Within r²SCAN molecular dynamics, one impact of a neutral 15 eV Ar atom on rearranged form of bare β-Si3N4(0001) (incident along the normal, on a line that passes 1.78 Å from N 0.8 Å below the top and 0.46 Å from Si 1.9 Å below the top, slab at 0 K) (remark: not checked against measurements; one trajectory, not a mean) is found to have an outgoing kinetic energy of the scattered argon projectile of 4.18 eV, an energy ratio E$_{1}$/E$_{0}$ of the scattered Ar projectile of 27.8 %, an angle of reflection θ$_{r}$ of Ar relative to the normal of 13 degrees and a total scattering angle of reflected Ar with respect to the incident beam direction of 167 degrees.

Within r²SCAN molecular dynamics, one impact of a neutral 25 eV Ar atom on α-quartz SiO$_{2}$(0001), 9.7 geminal silanols/nm², after OH → Cl exchange of 9.7 per nm² (at normal incidence onto a 0 K slab, aimed 0.1 Å from the highest Si, flight line 1.31 Å from Cl (height 1.5 Å above the top) and 0.10 Å from Si (at the top)) (remark: not checked against measurements; one trajectory, not a mean) is found to have an outgoing kinetic energy of the scattered argon projectile of 2.80 eV, an energy ratio E$_{1}$/E$_{0}$ of the scattered Ar projectile of 11.2 %, an angle of reflection θ$_{r}$ of Ar relative to the normal of 30 degrees and a total scattering angle of reflected Ar with respect to the incident beam direction of 150 degrees.

One impact of a neutral 50 eV Ar atom on (2×1)-reconstructed silicon (100) surface with one bromine atom bonded to each dimer atom (incident at 30° from the normal, on a line that passes 1.79 Å from Br 2.1 Å above the top and 1.40 Å from Si at the top, slab at 0 K) was studied in r²SCAN molecular dynamics (remark: not checked against measurements; one trajectory, not a mean), where its outgoing kinetic energy of the scattered argon projectile equals 1.62 eV, its energy ratio E$_{1}$/E$_{0}$ of the scattered Ar projectile equals 3.2 %, its kinetic energy of the Br ejected from the front equals 1.89 eV, its exit angle of the Br ejected from the front (from the normal) equals 49 degrees, its angle of reflection θ$_{r}$ of Ar relative to the normal equals 18 degrees and its total scattering angle of reflected Ar with respect to the incident beam direction equals 148 degrees.